A neutral zinc antisite on the cadmium site in orthorhombic CdS₃Zn₂ in Imm2 (30-atom host supercell, chemical potentials taken from the elemental phases) was studied in PBEsol, where its formation enthalpy equals -0.31 eV. Within LDA, a neutral vacancy on the zirconium sublattice in hexagonal Br₃Cl₃Zr₂ in P-62m (24-atom host supercell, chemical potentials taken from the elemental phases) (remark: doubtful: it includes the strain energy of another functional's geometry) is found to have a formation enthalpy of 1.64 eV. A neutral Ni-on-Si antisite (9-fold site) in Hf2ZrNi4Si4 in C2/m (33-atom cell, from the pure elements) was studied in r2SCAN+rVV10, where its formation enthalpy equals 1.82 eV. Within optB88-vdW, a neutral vacancy on the cadmium sublattice (next to 1 Se and 3 Te) in monoclinic Cd₄Hg₂Se₃Te₃ in Pm (24-atom host supercell, chemical potentials taken from the elemental phases) (remark: doubtful: it includes the strain energy of another functional's geometry) is found to have a formation enthalpy of 1.74 eV. A neutral vacancy on the palladium sublattice (site 3 of 4) in tetragonal BiHf₂Pd₉ in P4/mmm (24-atom host supercell, chemical potentials taken from the elemental phases) was studied in r2SCAN+SOC (remark: doubtful: it includes the strain energy of another functional's geometry), where its formation enthalpy equals 2.25 eV. Within r2SCAN, a neutral vacancy on the sulfur sublattice in orthorhombic As₃SSc₄ in Cmmm (32-atom host supercell, chemical potentials taken from the elemental phases) is found to have a formation enthalpy of 4.83 eV. A neutral vacancy on the tellurium sublattice in orthorhombic AuInTe₂ in Pbcn (32-atom host supercell, chemical potentials taken from the elemental phases) was studied in r2SCAN+D3(BJ)-ATM, where its formation enthalpy equals 1.63 eV. A neutral vacancy on the sulfur sublattice (site 5 of 5) in monoclinic MgS₅SeZn₅ in Pm (24-atom host supercell, chemical potentials taken from the elemental phases) was studied in PBEsol+D3(BJ) (remark: doubtful: it includes the strain energy of another functional's geometry), where its formation enthalpy equals 4.35 eV. A neutral native silver interstitial in rhombohedral AgBiSn in R-3m (24-atom host supercell, chemical potentials taken from the elemental phases) was studied in r2SCAN+SOC (remark: doubtful: it includes the strain energy of another functional's geometry), where its formation enthalpy equals 0.26 eV. A neutral iridium antisite on the zirconium site in tetragonal IrPt₃Si₄Zr₂ in P-4m2 (40-atom host supercell, chemical potentials taken from the elemental phases) was studied in r2SCAN+D3(BJ), where its formation enthalpy equals 4.47 eV. Within PET-OMat-S (machine-learned potential), a neutral arsenic antisite on the phosphorus site (site 1 of 4) in monoclinic Al₅AsP₄ in Cm (50-atom host supercell, chemical potentials taken from the elemental phases) is found to have a formation enthalpy of 0.33 eV. Within OFR2, a neutral germanium antisite on the vanadium site (13-fold site) in trigonal Ge₂PV₆ in P31m (27-atom host supercell, chemical potentials taken from the elemental phases) (remark: doubtful: it includes the strain energy of another functional's geometry) is found to have a formation enthalpy of 2.02 eV. Within r2SCAN+SOC, a neutral Cu vacancy (8-fold site) in Sr5Cu3 in Fmmm (32-atom cell, Cu-rich) (remark: doubtful: it includes the strain energy of another functional's geometry) is found to have a formation enthalpy of 0.27 eV. A neutral vacancy on the yttrium sublattice in trigonal PdSi₂Y₃Zn₃ in P31m (27-atom host supercell, chemical potentials taken from the elemental phases) was studied in r2SCAN+D3(BJ), where its formation enthalpy equals 4.03 eV. Within PBEsol, a neutral vacancy on the nickel sublattice in hexagonal Ge₃NiY₂ in P6/mmm (24-atom host supercell, chemical potentials taken from the elemental phases) is found to have a formation enthalpy of 0.89 eV. Within LDA, a neutral vacancy on the mercury sublattice in monoclinic Cd₂HgTe₄Zn in Pm (32-atom host supercell, chemical potentials taken from the elemental phases) (remark: doubtful: it includes the strain energy of another functional's geometry) is found to have a formation enthalpy of 2.01 eV.